Computed values

* unsaturated Si bond with three Si back-bonds near the SiO2/Si0.75Ge0.25(001) interface, Si0.75Ge0.25 being strained to Si, 0.8 Å into the Si0.75Ge0.25 from interface 2, total charge +1, reaction: Si-H → bare Si + H in a nearby bond: HISS (remark: one path at one site in one model; the same calculation in HSE06 missed its lab check) energy of the transition state relative to the neutral passivated site alone and a hole at the valence edge of Si0.75Ge0.25 2.55 eV